DFT results

compound & space group & system & functional & result \\
\hline
ordered PbSnTe$_{0.5}$S$_{0.5}$Se & Cm & SL with (m, n) = (1, 1) & r2SCAN+rVV10 & mean distance from S to its 3 nearest neighbours 2.764 Å; mean distance from Te to its 3 nearest neighbours 3.010 Å \\
CsGdSeS & P2/m & SL with (m, n) = (1, 1) & PBEsol & mean distance from S to its 3 nearest neighbours 2.796 Å; mean distance from Se to its 3 nearest neighbours 2.869 Å \\